Simulation summary

## Y4Ag2ZnAl (space group R-3m), (10-10) surface, 7.3 Å film
r²SCAN results
WF: 3.28 eV